Simulation summary

t-phase HfO<sub>2</sub> (space group P42/nmc) with 12.5 cation% Gd and 12.5 cation% Ta, zero pressure, one Hf<sub>24</sub>Gd<sub>4</sub>Ta<sub>4</sub>O<sub>64</sub> SQS | HSE06 (remark: not checked against measurements; the tetragonal cell is distorted, and is tetragonal only on average) | orientationally averaged ε<sub>∞</sub>: 4.47
gaseous InMe3(py), name: trimethyl(pyridine)indium | binary-encounter-Bethe (BEB) theory on Hartree-Fock orbitals with an ωB97M-V threshold (remark: not checked against measurements) | total electron-impact ionization cross section at the peak: 25.2 Å² | electron energy at the ionization cross section maximum: 75 eV
amorphous oxide with a metal composition of In:Ga:Zn = 2:1:1, Ga atom (bonded to 4 O; 2.43 Å from the defect) at interstitial H (charge +1; as a hydroxyl; nearest metals Zn at 2.3 Å, Ga at 2.4 Å, Zn at 2.9 Å, Zn at 3.0 Å and In at 3.0 Å) | HSE06 on r²SCAN geometries (remark: such values missed their lab check; a learned potential made the glass; the structure isn't a minimum in HSE06; the sign means little, as η is near 1) | C_Q(⁷¹Ga): -10.7 MHz
O-vacancy defect near the interface of an amorphous SiO<sub>2</sub> film on amorphous InGaZnO<sub>4</sub>, a-InGaZnO<sub>4</sub> side, 2.2 Å from interface 2, local coordination 1 Ga + 2 Zn | TASK (remark: one site in one model; shallow levels aren't counted; the defect moves or rebonds away from this site; a lower structure may be missing) | most stable defect charge state with the Fermi energy at the amorphous InGaZnO<sub>4</sub> valence-band edge: 2 e | equilibrium charge state at E<sub>F</sub> = E<sub>C</sub> in a-InGaZnO<sub>4</sub>: 0.00 e
the gas-phase reaction WO(NMe2)4 → WO(NMe2)3 + NMe2 | a collision-limit estimate on CCSD(T)//PBE0-D3(BJ) (remark: not checked against measurements) | log10 of an upper bound on the high-pressure rate constant in s⁻¹ at 200 °C: -4.8 | log10 of an upper bound on the high-pressure rate constant in s⁻¹ at 300 °C: -0.4 | log10 of an upper bound on the high-pressure rate constant in s⁻¹ at 400 °C: 2.6
gaseous Ga(OH2)⁻, triplet, in loosely held pieces, anion of: aquagallium | ωB97X-D3(BJ) | net Hirshfeld charge on the Ga atom: -0.83 e | Hirshfeld N<sub>α</sub> − N<sub>β</sub> for the Ga atom: 1.81
one Cl-for-Al substitution 4.0 Å deep in Al3Ti(110) with Al termination | rev-vdW-DF2 | vertical offset of Cl above the highest atoms of the clean substrate: -3.96 angstrom | shift of Cl from its lattice site: 0.00 angstrom | shortest Cl–Ti distance: 2.48 angstrom | shortest Cl–Al distance: 2.99 angstrom | QTAIM charge of Cl: -0.99 e | maximum host-atom displacement Δr<sub>max</sub>: 0.23 angstrom
α-cristobalite SiO2(101) with 2.4 OSiMe3 and 2.4 OH per nm², Cl atom (bonded to Ta; Cl-Ta 2.32 Å; one of 4 alike) of intact adsorbed TaCl5, coverage 0.61 per nm² | PBEsol ΔSCF on r²SCAN+rVV10 geometries (remark: its lab check passed, but had no case like this; one of several forms of this termination) | binding energy E<sub>b</sub> of the chlorine 2p3/2 level with respect to the vacuum level of the surface without adsorbates (calibrated to one measured line): 203.89 eV